Calculated properties

Q: What does DFT-r2SCAN give for Cu on Nb's site in ferroelectric LiNbO3 in R3c?
A: The distance from the Cu atom to its nearest neighbour, O (charge -4) is 2.02 Å and the displacement of the Cu atom from the lattice site (charge -4) is 0.02 Å.